First-principles data

HSE06 gives monoclinic Ga2AlB2P5 (Cm, monoclinic) (remark: doubtful: it includes the strain energy of another functional's geometry) an E_mix (ref. Ga2Al3P5 and Ga2B3P5, both Cm) of 55.68 meV atom⁻¹.